Computed values

DFT-r2SCAN run on Fr2AgInCl6 in Fm-3m, cubic, neutral missing Cl atom, relative to the pure elements, supercell of 40 atoms finished: formation enthalpy = 3.0 eV
DFT-HSE06 run on TaMo4Si3 in C2/c, monoclinic, neutral antisite Mo on the Si sublattice (next to 8 Mo and 2 Si), relative to the pure elements, supercell of 32 atoms (remark: doubtful: it includes the strain energy of another functional's geometry) finished: formation enthalpy = 2.8 eV